compound & space group & method & result \\
\hline
CsRbGeSe$_{2}$S & C2/m, No. 12 & r2SCAN+rVV10 & n(Cs 5p) per atom summed over filled states 6.0; centroid of the occupied Cs 5p PDOS (E$_{VBM}$ = 0) -7.65 eV; n(Rb 4p) per atom summed over filled states 6.0; centroid of the occupied Rb 4p PDOS (E$_{VBM}$ = 0) -10.18 eV; n(Ge 4s) per atom summed over filled states 1.2; centroid of the occupied Ge 4s PDOS (E$_{VBM}$ = 0) -9.32 eV \\
La$_{2}$PdZn & P2$_{1}$/m, No. 11 & r²SCAN & n(La 5d) per atom summed over filled states 2.3; occupied La 5d band centre relative to E$_{F}$ -1.65 eV; n(La 4f) per atom summed over filled states 0.1; occupied La 4f band centre relative to E$_{F}$ -1.61 eV; n(Pd 4d) per atom summed over filled states 9.2; occupied Pd 4d band centre relative to E$_{F}$ -3.35 eV \\
Ca$_{3}$Au$_{5}$Zn$_{6}$ & Pmmn, No. 59 & r²SCAN & n(Au 5d) per atom summed over filled states 9.8; occupied Au 5d band centre relative to E$_{F}$ -4.98 eV; n(Zn 3d) per atom summed over filled states 10; occupied Zn 3d band centre relative to E$_{F}$ -7.56 eV \\
La$_{2}$Ni$_{4}$InSi$_{3}$ & P$\bar{4}$m2, No. 115 & r²SCAN & n(In 5s) per atom summed over filled states 1.1; occupied In 5s band centre relative to E$_{F}$ -6.12 eV; n(In 5p) per atom summed over filled states 2.2; occupied In 5p band centre relative to E$_{F}$ -3.57 eV; n(Si 3p) per atom summed over filled states 3.0; occupied Si 3p band centre relative to E$_{F}$ -3.12 eV \\